| Compound | Space group | Case | Functional | Remark | Result | experiment |
|---|---|---|---|---|---|---|
| trigonal BaMgNiF6 | P-31c, no. 163 | - | r2SCAN+U and HSE06 | - | wavenumber of the most intense infrared band 382 1/cm; intensity of the strongest IR band 842 km/mol; total intensity of the IR-active modes 2040 km/mol; frequency of the highest polar LO mode 533 1/cm | - |
| Zr2Pd2GaSb | I-42d | - | r2SCAN meta-GGA | signs depend on the cell's orientation | piezoelectric coefficient d14 -4.5 pC/N; piezoelectric coefficient d36 -3.8 pC/N | - |
| monoclinic CuSO4·3H2O | Cc, no. 9 | - | r2SCAN meta-GGA | - | formation enthalpy -1.14 eV per atom | formation enthalpy = -1682 kJ/mol for CuSO4(H2O)3 (298 K) |
| orthorhombic Zn2VN3 | Cmc21, no. 36 | - | r2SCAN meta-GGA | - | upper limit of the phonon spectrum 872 1/cm; ω_LO,max at Γ 872 1/cm; mean phonon frequency 386 1/cm; equivalent Debye temperature for the first phonon frequency moment 740 K; maximum phonon gap 59 1/cm; vibrational zero-point energy 71.8 meV per atom | - |
| triclinic NaMg2(SO3)2(OH)·H2O | P-1, no. 2 | - | r2SCAN and r2SCAN+rVV10 | - | frequency of the highest polar LO mode 3672 1/cm | - |
| orthorhombic Ca4PtZn3 | Pmm2, no. 25 | - | PBEsol+SOC | - | superconducting energy gap 0.018 meV; London length λ_L 62 nm; superconducting coherence length 3700 nm; electronic heat capacity coefficient renormalised by electron-phonon coupling 19 mJ/(K² mol of formula units); sum of the spin-up and spin-down DOS at the Fermi energy 0.74 per eV per atom; plasma frequency 3.8 eV | - |
| Ba2PN3 | P-1 | electrons | r2SCAN+SOC | - | thermoelectric power (TEP) at 600 K with doping of 1e+18 per cubic centimetre -638 μV K⁻¹; thermoelectric power (TEP) at 600 K with doping of 1e+19 per cubic centimetre -441 μV K⁻¹; thermoelectric power (TEP) at 600 K with doping of 1e+20 per cubic centimetre -251 μV K⁻¹; thermoelectric power (TEP) at 600 K with doping of 1e+21 per cubic centimetre -99 μV K⁻¹ | - |
| monoclinic Fe2SeS3 | Pm, no. 6 | - | r2SCAN meta-GGA | signs depend on the cell's orientation | electronic part of the linear electro-optic coefficient r21 -0.23 pm/V; electronic part of the linear electro-optic coefficient r11 -0.26 pm/V; electronic part of the linear electro-optic coefficient r31 -0.21 pm/V; electronic part of the linear electro-optic coefficient r13 -0.19 pm/V; electronic part of the linear electro-optic coefficient r62 -0.19 pm/V; electronic part of the linear electro-optic coefficient r23 -0.19 pm/V | - |
| monoclinic AlNbO4 | - | n-type carriers | r2SCAN+SOC | - | thermoelectric power (TEP) at 600 K with doping of 1e+18 per cubic centimetre -714 μV K⁻¹; thermoelectric power (TEP) at 600 K with doping of 1e+19 per cubic centimetre -515 μV K⁻¹; thermoelectric power (TEP) at 600 K with doping of 1e+20 per cubic centimetre -318 μV K⁻¹; thermoelectric power (TEP) at 600 K with doping of 1e+21 per cubic centimetre -134 μV K⁻¹ | - |
| AgAlGeS4 | I-4 | - | r2SCAN meta-GGA | signs depend on the cell's orientation | EO coefficient r41 3.82 pm/V; EO coefficient r63 2.89 pm/V; EO coefficient r13 0.15 pm/V; EO coefficient r51 0.00 pm/V | - |
| monoclinic CaLa2PdO6 | P21/c, no. 14 | - | r2SCAN meta-GGA | - | frequency of the highest polar LO mode 647 1/cm | - |
| trigonal La2TeS2 | P-3m1, no. 164 | - | r2SCAN+rVV10 and r2SCAN | - | wavenumber of the most intense infrared band 229 1/cm; intensity of the strongest IR band 1422 km/mol; total intensity of the IR-active modes 2280 km/mol; frequency of the highest polar LO mode 300 1/cm | - |